Calculated properties

With PBE, we obtain for YScN2 (C2) a bulk modulus of 174 GPa. Calculations on GeTiO3 (Pm-3m) with WC yield a bulk modulus of 198 GPa. In experiments on Pt (Fm-3m), the bulk modulus is 275.3 GPa. With PBEsol, we obtain for face-centered cubic platinum a bulk modulus of 292 GPa. In experiments on ZnSe (F-43m), the bulk modulus is 62.5 GPa. With r2SCAN, we obtain for zincblende zinc selenide (F-43m) a bulk modulus of 65 GPa.